Simulation summary

With PBEsol, we obtain for a neutral vacant oxygen site (Vac_O) (site 3 of 6) in K3TaNb2O9 (space group P4mm, #99) (periodic cell with 30 atoms) a mean outward shift of the defect site's first shell of neighbours of 0.079 Å and a largest shift of a host atom of 0.148 Å. With PBEsol, we obtain for a neutral vacant oxygen site (Vac_O) (next to 2 Cd and 4 Mg) in Mg5CdO6 (space group C2/m, #12) (periodic cell with 24 atoms) a mean outward shift of the defect site's first shell of neighbours of -0.026 Å and a largest shift of a host atom of 0.288 Å. Calculations on a neutral phosphorus antisite on the aluminum site (P_Al) (next to 2 As and 2 P) in ordered AlP0.8As0.2 (space group Cm, #8) (periodic cell with 30 atoms) with r2SCAN yield a mean outward shift of the defect site's first shell of neighbours of 0.057 Å and a largest shift of a host atom of 0.099 Å. With rVV10, we obtain for a neutral tellurium antisite on the antimony site (Te_Sb) (site 2 of 2) in SnGeSb4Te8 (space group C2/m, #12) (periodic cell with 42 atoms) a mean outward shift of the defect site's first shell of neighbours of 0.034 Å and a largest shift of a host atom of 0.260 Å. Calculations on a neutral vacant tungsten site (Vac_W) in HfWN2 (space group P-6m2, #187) (periodic cell with 36 atoms) with PBE yield a mean outward shift of the defect site's first shell of neighbours of 0.154 Å and a largest shift of a host atom of 0.263 Å. With PBE, we obtain for a neutral zirconium antisite on the silicon site (Zr_Si) (site 2 of 2) in HfZrSi2O8 (space group I-4m2, #119) (periodic cell with 36 atoms) a mean outward shift of the defect site's first shell of neighbours of 0.244 Å and a largest shift of a host atom of 0.270 Å. Calculations on a neutral vacant nickel site (Vac_Ni) (8-fold site) in Ni3Al4 (space group P-1, #2) (periodic cell with 35 atoms) with PBE yield a mean outward shift of the defect site's first shell of neighbours of -0.027 Å and a largest shift of a host atom of 0.115 Å. With PBEsol, we obtain for a neutral vacant sulfur site (Vac_S) in stannite Cu2HgGeS4 (biaxially strained by +1.5% in the (001) plane, cell of 32 atoms) a mean outward shift of the defect site's first shell of neighbours of -0.232 Å and a largest shift of a host atom of 1.601 Å.